Calculated properties

r2SCAN run on Np(OH)2Cl (space group P21/m, #11) finished: ΔH_f = -2.16 eV/atom
r2SCAN run on LaCo2PN (space group Cmcm, #63) finished: ΔH_f = -0.86 eV/atom